Computed values

- gallium zinc oxide (amorphous, 1 Ga per 5 Zn), O atom (bonded to 1 Ga and 2 Zn; 3.06 Å from the defect) at an O vacancy (charge +2; the missing O was bonded to 1 Ga and 3 Zn; nearest metals Zn at 2.0 Å, Zn at 2.4 Å, Zn at 2.6 Å, Ga at 2.6 Å and Zn at 3.0 Å): HSE06 on r²SCAN geometries (remark: such values missed their lab check; a learned potential made the glass) C_Q(¹⁷O) 2.88 MHz